DFT results

Within DFT (LDA), the neutral Ag vacancy (VAg) (next to 8 Ag, 2 Al and 2 Cu) in Ag7Cu6Al [No. 6] (28-atom supercell, referenced to the pure elements) (remark: doubtful: it includes the strain energy of another functional's geometry) is found to have a formation energy of 0.96 eV. Within DFT (PBEsol), the neutral Mo vacancy (VMo) in WMoP2As2 [No. 8] (36-atom supercell, referenced to the pure elements) is found to have a formation energy of 2.77 eV.